crystal	case	theory	remark	average length of the stretching bonds [angstrom]
amorphous SiO2 with a surface OH density of 4.1 nm⁻²	band of the Si-O stretch of OH bonded to Si (mixed with the motion of the slab's own bonds; the lower in wavenumber of 2 such; one mode per cell) at the reacting site after the step O-H* + O-HfI3* → (O)2HfI2* + HI (earlier: HfI4 binds at O-H and loses I as HI), 1.5 nm² cell	rev-vdW-DF2	one small patch, and a learned potential made the glass; the product may have lower forms	1.636